Computed values

| Compound | Space group | Method | Result |
|---|---|---|---|
| Ti2RhIrSb2 | Pm, monoclinic | r²SCAN | 5s-projected electron count per Sb site in the occupied bands 1.5; occupied Sb 5s band centre relative to the VBM -10.10 eV; 5p-projected electron count per Sb site in the occupied bands 3.6; occupied Sb 5p band centre relative to the VBM -3.58 eV |
| CaRu2Al2B | P4/mmm | r²SCAN | 4d-projected electron count per Ru site in the occupied bands 7.5; EF-referenced center of mass of the occupied Ru 4d partial DOS -2.68 eV; 3p-projected electron count per Al site in the occupied bands 2.2; EF-referenced center of mass of the occupied Al 3p partial DOS -2.87 eV; 2p-projected electron count per B site in the occupied bands 2.4; EF-referenced center of mass of the occupied B 2p partial DOS -3.68 eV |
| K2CrP2S7 | C2/m | r2SCAN+rVV10 | 3p-projected electron count per K site in the occupied bands 6.0; occupied K 3p band centre relative to the VBM -13.03 eV; 3d-projected electron count per Cr site in the occupied bands 4.7; occupied Cr 3d band centre relative to the VBM -2.11 eV; 3p-projected electron count per P site in the occupied bands 2.9; 3p-projected electron count per S site in the occupied bands 4.6 |
| Sr12Sn4N3 | P4/mmm, tetragonal | r²SCAN | 5s-projected electron count per Sn site in the occupied bands 1.7; EF-referenced center of mass of the occupied Sn 5s partial DOS -6.17 eV; 5p-projected electron count per Sn site in the occupied bands 4.2; EF-referenced center of mass of the occupied Sn 5p partial DOS -0.67 eV; 2p-projected electron count per N site in the occupied bands 4.9; EF-referenced center of mass of the occupied N 2p partial DOS -1.04 eV |
| YbPtZn | Pnma, orthorhombic | r²SCAN | 3d-projected electron count per Zn site in the occupied bands 10; EF-referenced center of mass of the occupied Zn 3d partial DOS -7.40 eV |
| KGdFeO3 | Cmcm | r2SCAN+U | 3p-projected electron count per K site in the occupied bands 6.0; occupied K 3p band centre relative to the VBM -13.96 eV; 5d-projected electron count per Gd site in the occupied bands 1.3; occupied Gd 5d band centre relative to the VBM -3.47 eV; 4f-projected electron count per Gd site in the occupied bands 7.1; occupied Gd 4f band centre relative to the VBM -3.15 eV |
| LaYSb | I4/mmm, tetragonal | r2SCAN+rVV10 | 5s-projected electron count per Sb site in the occupied bands 1.5; EF-referenced center of mass of the occupied Sb 5s partial DOS -9.68 eV; 5p-projected electron count per Sb site in the occupied bands 3.7; EF-referenced center of mass of the occupied Sb 5p partial DOS -2.95 eV |
| Ta2Ni2Pt | P4/mbm, tetragonal | r²SCAN | 5d-projected electron count per Ta site in the occupied bands 4.0; EF-referenced center of mass of the occupied Ta 5d partial DOS -3.18 eV; 3d-projected electron count per Ni site in the occupied bands 8.7; EF-referenced center of mass of the occupied Ni 3d partial DOS -2.86 eV; 5d-projected electron count per Pt site in the occupied bands 8.8; EF-referenced center of mass of the occupied Pt 5d partial DOS -4.20 eV |